Simulation summary

We ran r²SCAN+rVV10 on Pd on the Ge site (PdGe) in orthorhombic GeSe and found that its distance from the Pd atom to its nearest neighbour, Ge (charge 0) is 2.48 Å, its displacement of the Pd atom from the lattice site (charge 0) is 1.44 Å, its distance from the Pd atom to its nearest neighbour, Ge (charge -1) is 2.45 Å, its displacement of the Pd atom from the lattice site (charge -1) is 1.47 Å, its distance from the Pd atom to its nearest neighbour, Ge (charge -2) is 2.48 Å and its displacement of the Pd atom from the lattice site (charge -2) is 1.17 Å.